compound, space group, case, method, remark, "orbital contribution to the transverse MR ratio (3-axis avg., B·λ = 100 T·nm) [%]", "orbital contribution to the transverse MR ratio (3-axis avg., B·λ = 1000 T·nm) [%]", "longitudinal orbital MR (three-axis average, field × mean free path = 100 T nm) [%]", "longitudinal orbital MR (three-axis average, field × mean free path = 1000 T nm) [%]"
RhSi, No. 14, "r2SCAN structure, axes a < b < c", r2SCAN + spin-orbit coupling + Boltzmann transport with a constant mean free path, not checked against measurements, 1.0, 69, 0.11, 2.7